DFT results

| formula | symmetry | method | reflectance trough wavelength [nm] | dip reflectance [%] |
|---|---|---|---|---|
| PdPt₂Sc₄ | R-3m | r²SCAN | 410 | 29 |
| Hf3Rh4Zn | R-3m | r²SCAN | 530 | 36 |
| CdDy₂Ge₂ | P4/mbm | r²SCAN | 690 | 44 |
| Y5Ag2Bi | I4/mcm | r²SCAN | 420 | 35 |
| Hf2NiN | Cmcm | r²SCAN | 530 | 48 |
| Ag₄Y₃Zn₂ | Amm2 | r²SCAN | 670 | 49 |
| Ca₂CdPt₂ | Immm | r²SCAN | 620 | 42 |
| HfNb₂Sb | Cmcm | r²SCAN | 490 | 48 |